DFT results

We ran PET-OMAD-S+D3(BJ) (machine-learned potential) on Al3AsNP (P3m1, No. 156) and found that its bulk modulus is 98 GPa.

When a (010) slab of Ge2MoSi4W2 (C2/m, No. 12) (4.6 Å thin film) is calculated with PET-OMat-S (machine-learned potential), the surface energy is 1.77 J/m2.

We ran DFT (PBE) on IrMgMn2 (Ama2, No. 40) (remark: not the ground state) and found that its lattice constant a is 4.485 Å, its lattice constant b is 9.659 Å, its lattice constant c is 5.565 Å, its density is 8.993 g/cm³, its mean distance to the nearest neighbour is 2.689 Å and its shortest distance between two atoms is 2.671 Å.

When a (100) slab of As2Ir2La (P4/nmm, No. 129) (8.7 Å thin film) is calculated with DFT (PBE), the surface energy is 0.92 J/m2.

We ran DFT (PBEsol) on the (010) surface of InGa3P2As2 (Cm) (6.0 Å film) and found that its ionization energy is 5.16 eV.

When a (110) slab of O4TiZr (Pmc21, No. 26) (7.1 Å thin film) is calculated with DFT (PBE), the electron affinity is 4.06 eV.

When the As_Si defect (next to 5 Ge and 5 W) in GeSiW (Cm, No. 8) (substitution level 1/12) is calculated with optB88-vdW, the density of states within about 0.4 eV of the Fermi level is 0.215 states/eV per atom.

We ran DFT (PBE) on a (010) slab of O2Ti (Pnma, No. 62) (7.5 Å thin film) and found that its electron affinity is 4.46 eV. Experimentally, O2Ti (rutile, P42/mnm) has an electron affinity of 4 eV (single crystal, derived from Au barrier height, assuming effective mass 9 m0, Au Schottky barrier).

When AlCaGa3O7 (P1, No. 1) is calculated with DFT (PBE), the mean electron effective mass is 0.38 m_e.

When a (11-20) slab of MoN2Nb (P63/mmc, No. 194) (7.2 Å thin film) is calculated with DFT (PBE), the density of states within about 0.2 eV of the Fermi level is 0.631 states/eV per atom.

When a (110) slab of Al3Au3Ni2 (P4mm, No. 99) (6.9 Å thin film) is calculated with PET-OMat-S (machine-learned potential), the surface energy is 0.80 J/m2.

We ran DFT (PBEsol) on the neutral Ca_Li defect in CaLiN (Pnma, No. 62) (calculated in a cell of 24 atoms) and found that its net spin moment of the cell is 0.926 μB and its largest spin moment on one atom is 0.029 μB.

We ran DFT (PBEsol) on the Sn_Al defect in AlCsO2 (Fd-3m, No. 227) (substitution level 1/8) and found that its lattice constant a is 8.273 Å, its mean distance from the doped site to its 4 nearest neighbours is 2.001 Å and its change in volume per atom is 5.756 %.

We ran DFT (PBEsol) on the Sn_Al defect (site 5 of 6) in Al6As4PSb (Cm, No. 8) (substitution level 1/12) (remark: doubtful: it includes the strain energy of another functional's geometry) and found that its substitution energy is 1.38 eV.

When Hf3N4Zr (Imm2, No. 44) is calculated with PET-MAD-S 1.6 (machine-learned potential), the formation energy is -1.93 eV/atom.

When the neutral v_N defect (site 5 of 8) in GeN8Si5 (Pm, No. 6) (calculated in a cell of 28 atoms) is calculated with DFT (PBEsol), the mean outward shift of the defect site's first shell of neighbours is -0.089 Å and the largest shift of a host atom is 0.175 Å.

We ran DFT-LDA on the neutral v_Ge defect in α-GeTe (supercell of 32 atoms, under germanium-rich conditions) (remark: doubtful: it includes the strain energy of another functional's geometry) and found that its formation energy is 0.90 eV.

When a (110) slab of Al4AuCu (Cmme, No. 67) (8.8 Å thin film) is calculated with DFT-LDA (remark: doubtful), the density of states at the Fermi level is 0.292 states/eV per atom.

We ran r2SCAN meta-GGA on a (001) slab of rock-salt CdO (7.1 Å thin film) and found that its surface energy is 0.77 J/m2. In the lab, CdO (Fm-3m) shows a mean surface energy of 0.5 J/m² (rough surface enthalpy from heat of dissolution of powder, heat of solution calorimetry).

We ran DFT-LDA on the In_Sn defect in cassiterite (O2Sn) (+3% biaxial strain in the (001) plane, 1/8 doping) (remark: doubtful) and found that its lattice constant c is 3.131 Å.

We ran DFT (PBEsol) on Ge substituting for Al (4-fold site) in a sheet of CuAl2S4 (1 in 8) and found that its substitution energy is 1.90 eV.

When MoN6W5 (Pmm2, No. 25) is calculated with DFT (PBE), the lattice constant a is 2.866 Å, the lattice constant b is 8.723 Å and the lattice constant c is 4.984 Å.

We ran MACE-MPA-0 (machine-learned potential) on AuCuIn2 (P-3m1, No. 164) and found that its volume is 21.4 Å³/atom.

When a two-dimensional structure of HfO3Sn (R-3, No. 148) (1-layer-thick film) is calculated with DFT-LDA, the ionization energy is 5.73 eV.